First-principles data

TaB2 in P6/mmm, point defect Sn_{B}
functional: RPBE on r2SCAN geometries
remark: not checked against measurements
defect formation energy of dissolved Sn, chemical potentials fixed by bulk Sn and bulk B: 9.05 eV

interstitially incorporated Ru in H-containing amorphous SiBCN (8% H), charge +2, Fermi level at mid-gap, mean over cells' lowest sites
functional: PBEsol on r2SCAN geometries
remark: not checked against measurements; the glass is a bond-switching model; the guest binds to a flaw of the glass in some cells; the glass settled further in some cells; this method may prefer other sites
insertion energy relative to bulk Ru: 2.69 eV